Simulation summary

DFT-r2SCAN predicts that La3Mg2Ag3 (P6_3/mcm, No. 193) has a mean La Bader volume of 28.5 Å³, a mean Mg Bader volume of 10.1 Å³ and a mean Ag Bader volume of 35.3 Å³.